DFT results

HSE06 run on HfFe5 (space group F-43m), +3.6% uniaxial strain along [110], other dimensions held finished: average DOS within approximately ±0.2 eV of the Fermi level = 0.244 states/eV per atom, DOS spin polarization near EF = 7.34 %, maximum atom-resolved spin moment = 3.207 μ_B, strain energy Es = 14.28 meV atom⁻¹, uniaxial stress (tension positive) = 8.556 GPa
rev-vdW-DF2 run on Zn₂AuCu (space group P4/mmm), cell parameters taken from Pt₂AuCu finished: average DOS within approximately ±0.2 eV of the Fermi level = 0.281 states/eV per atom, ⟨vF⟩ = 9.553 10⁵ m/s
LDA run on LuTe (space group P4/nmm) finished: average DOS within approximately ±0.2 eV of the Fermi level = 0.483 states/eV per atom, ⟨vF⟩ = 5.642 10⁵ m/s
MS0 run on V2NbMo (space group P4/mmm) finished: average DOS within approximately ±0.2 eV of the Fermi level = 1.303 states/eV per atom, ⟨vF⟩ = 4.019 10⁵ m/s